First-principles data

r²SCAN predicts that W on Ru's site at the I1 stacking fault on (0001) in Ru (P63/mmc) (remark: not checked against measurements; the reference site may not be converged) has a segregation energy (on the site nearest the fault plane, negative if bound) of -0.059 eV.
BEEF-vdW + harmonic transition-state theory on rescaled rev-vdW-DF2 geometries and vibrations predicts that H out-diffusion at the Rh(100) surface (1.7 H atoms/nm², from its most stable site up to 2.15 Å deep to that on the surface, no tunneling) has a log10 of the rate constant in s⁻¹ (200 °C) of 9.4, a log10 of the rate constant in s⁻¹ (300 °C) of 10.0 and a log10 of the rate constant in s⁻¹ (400 °C) of 10.5.
rev-vdW-DF2//r²SCAN+rVV10 predicts that the reaction La(py)* + pyridine(g) → La(py)2* (py = pyridine) at a top La atom (originally bonded to 8 Cl) on LaCl<sub>3</sub>(10-10) (1.96 nm² cell) (remark: not checked against measurements; a state may be metastable) has a reaction energy of the ligand's uptake of -0.43 eV.
r²SCAN + T-matrix and Boltzmann transport gives a sulfur-for-carbon substitution in β-CSi (charge +2, no free-carrier scattering, 1e20 defects/cm³) (remark: this method missed its lab check on dopants that give free carriers; the defect's scattering is probably a little low; may not be converged in the phonon mesh) a lattice thermal conductivity at 200 K of 527 W/(m K), a lattice thermal conductivity at 400 K of 233 W/(m K) and a lattice thermal conductivity at 600 K of 155 W/(m K).